Computed values

## Cu₂In₂Se₂TeS in P1
MGGAC results
CBM effective mass: 0.11 m_e

## C₇H₉NO₂S in P1, under 3 GPa pressure
r2SCAN+D3(BJ) results
remark: doubtful: the cell isn't fully relaxed
CBM effective mass: 1.69 m_e

## Hf₃Pd₂Al₃ in P6̄2m, under uniaxial strain of -3% in the [11̄00] direction
HSE12s results
theoretical E_gap: 0.0 eV

## Hf₄MgN₂S in P6̄m2
DFT-PBEsol results
theoretical E_gap: 0.0 eV

## ZrGe in Pnma, under 8 GPa pressure
DFT-r2SCAN results
lattice parameter a: 6.967 Å
b lattice parameter: 3.840 Å
cell parameter along the c axis: 5.324 Å
mass density: 7.641 g/cm³
mean nearest-neighbour distance: 2.644 Å
shortest Ge–neighbor distance in the first coordination shell: 2.586 Å

## KTlZn₂Bi₂ in P3̄m1
optB88-vdW results
theoretical E_gap: 0.0 eV

## IrCo₈ in I4/mmm, under 16 GPa pressure
r2SCAN-L results
D(E) averaged from about 0.2 eV below to about 0.2 eV above EF: 1.109 states/eV per atom
spin polarisation near the Fermi level: -54.48 %
largest local spin magnetic moment μ_spin: 1.654 μB

## CdIn₂SiO₆ in R3
DFT-r2SCAN results
lattice parameter a: 5.412 Å
cell parameter along the c axis: 26.47 Å
mass density: 6.917 g/cm³
mean nearest-neighbour distance: 1.911 Å
shortest In–neighbor distance in the first coordination shell: 2.084 Å
maximum distance from In to its first-shell neighbors: 2.337 Å

## CrV2WN4 in P3m1, P3m1 order with 9% unlike pairs
PBEsol+DMFT results
theoretical E_gap: 0.0 eV

## TaVTi₂Se₈ in P1̄
HISS results
theoretical E_gap: 0.0 eV

## Sc₂Zn₅Cd in Amm2
DFT-r2SCAN results
mass density: 6.428 g/cm³
mean nearest-neighbour distance: 2.733 Å
lattice parameter a: 4.374 Å
b lattice parameter: 6.380 Å
cell parameter along the c axis: 9.797 Å
Cd-site bond length averaged over the 12 nearest neighbours: 2.905 Å

## ZrHfN₂ in P3m1
PET-OMat-S (machine-learned potential) results
lowest zone-center optical phonon frequency (negative if imaginary): 68.03 cm⁻¹

## V₃Cr₅ in Cmmm
DFT-PBEsol results
mean atomic volume: 12 Å³ per atom

## WFeCo₆ in P4/mmm
DFT-r2SCAN results
remark: not the ground state; doubtful
ΔHf: 0.2 eV/atom

## Nb₇Co₆ mu phase, under uniaxial strain of +1% in the [11̄00] direction
DFT-r2SCAN results
D(E) averaged from about 0.4 eV below to about 0.4 eV above EF: 1.008 states/eV per atom
ΔE vs. the undeformed cell: 1.161 meV atom⁻¹
σ (uniaxial, tension positive): 3.018 GPa

## CH₆F₆N₃As in R3̄m, under 1.5 GPa pressure
r2SCAN+D3(BJ) results
lowest zone-center optical phonon frequency (negative if imaginary): 65.10 cm⁻¹